Computed values

DFT (PBEsol) run on CaBi2NbO6 (R3, No. 146) finished: DOS near E_F (about ±0.2 eV) = 0.217 states/eV per atom